Calculated properties

Compound & Symmetry & System & Theory & Quadrupole coupling eQVzz/h of ²⁷Al [MHz] & Net spin on the atom (in its Voronoi cell) [electrons] \\
\hline
wurtzite AlN & P63mc & Li on Al's site, charge -1, spin 1/2, about C3v symmetry, nucleus: Al with 4 N at 1.87 to 1.91 Å, 1.89 Å from the atom with the most spin, mean of 3 alike & DD-PBE0 on HSE06 geometries & 5.51 & -0.003 \\